Computed values

| Crystal | System | Method | Remark | Result |
|---|---|---|---|---|
| the reaction Mo(N(CH3)2)4* → Mo(N(CH3)2)3* + N(CH3)2* on Mo(110) precovered with 24.0 B per nm² | 1.75 nm² cell | rev-vdW-DF2 | the saddle has no imaginary mode on a rigid slab; the surface itself rearranges; the search may have missed a lower arrangement of the layer | TS Mo···N distance (bond cleavage) 2.82 angstrom; total net Bader charge of the adsorbed species in the TS geometry -0.19 e; ZPE correction to E$_a$,fwd -0.05 eV |
| reaction Mo((CH3)3CN)2(HN(CH3)2)(NH2)* → Mo((CH3)3CN)2(NH2)* + HN(CH3)2* on Mo/N-terminated β-Mo2N(001) | - | rev-vdW-DF2 | the program warned about an electronic state; the barrier may be too low, as DFT didn't follow the whole path | TS Mo···N distance (bond cleavage) 2.90 angstrom; absolute value of the transition-state imaginary frequency, frozen slab 59 1/cm; total net Bader charge of the adsorbed species in the TS geometry -0.99 e; ZPE correction to E$_a$,fwd -0.02 eV |
| the reaction Mo(N(CH3)2)3* → Mo(N(CH3)2)2* + N(CH3)2* on Si-terminated Mo3Si(110) | - | rev-vdW-DF2 | - | TS Mo···N distance (bond cleavage) 3.03 angstrom; absolute value of the transition-state imaginary frequency, frozen slab 65 1/cm; total net Bader charge of the adsorbed species in the TS geometry -0.87 e; ZPE correction to E$_a$,fwd -0.02 eV |
| reaction Mo((CH3)3CN)2(N(CH3)2)* → Mo((CH3)3CN)(N(CH3)2)* + (CH3)3CN* on Si-terminated hexagonal MoSi2(10-11) | - | rev-vdW-DF2 | - | TS Mo···N distance (bond cleavage) 2.67 angstrom; absolute value of the transition-state imaginary frequency, frozen slab 116 1/cm; total net Bader charge of the adsorbed species in the TS geometry -2.32 e; ZPE correction to E$_a$,fwd -0.06 eV |